Simulation summary

crystal  symmetry  case  functional  remark  result
orthorhombic PbRuO₃ (lead ruthenium oxide)  Pnma  at 8 gigapascals  PBEsol  -  electronic DOS in a window of about ±0.4 eV centered on the Fermi energy 0.701 states/eV per atom
tetragonal Ba₂SnPbO₆ (barium tin lead oxide)  P4/mmm  -  r2SCAN+rVV10  -  V/N 14.8 Å³/atom
rhombohedral C₃Ge₄PbSi₆  R3m  -  r2SCAN  -  V/N 17.5 Å³/atom
tetragonal Rb₃TcO₄ (rubidium technetium oxide)  I-42m  [100] axis strained by +2%, remaining dimensions unchanged  RS-DDH  -  computed direct band gap 3.703 eV
tetragonal Ti-Au compound TiAu₄  I4/m  +1% equibiaxial strain in (001)  HSEsol  doubtful: the average over energy may be far from the value at the Fermi level itself, and can even change the other way  electronic DOS in a window of about ±0.2 eV centered on the Fermi energy 0.296 states/eV per atom
CGaMo₂ MAX phase  P6₃/mmc  uniaxial strain ε = -0.75% along [11-20]  TM  doubtful: the cell isn't fully relaxed  V/N 13.0 Å³/atom
CuI2  C2/m  -  r2SCAN  -  electronic DOS in a window of about ±0.2 eV centered on the Fermi energy 0.550 states/eV per atom; average v_F 4.706 10⁵ m/s
cubic Co₂InGe (cobalt indium germanide)  Fm-3m  -  rSCAN  -  electronic DOS in a window of about ±0.2 eV centered on the Fermi energy 0.378 states/eV per atom; average v_F 5.614 10⁵ m/s; spin polarization near the Fermi level -4.19 %; largest atomic spin magnetic moment 0.937 Bohr magnetons
tetragonal BaRuO₄ (barium ruthenium oxide)  I4₁/a  in the unit cell of CaRuO₄  r2SCAN  -  net magnetic moment μ 0.33 μB per atom
cubic Mn-Cr compound Mn₃Cr₅  Im-3m  -  AM05  -  electronic DOS in a window of about ±0.2 eV centered on the Fermi energy 1.517 states/eV per atom
orthorhombic Co-Rh-Ni-Al compound Co₄RhNiAl₆  Imm2  uniaxial strain ε = -0.5% along [001]  HSE06  -  computed band-gap energy 0.00 eV
monoclinic Ag₂S₃Si  P2₁/c  +2% equibiaxial strain in (001)  r2SCAN  -  hole effective mass (harmonic mean over directions) 2.501 m_e; strain energy per atom 2.904 meV/atom; average in-plane stress (tensile positive) 1.107 GPa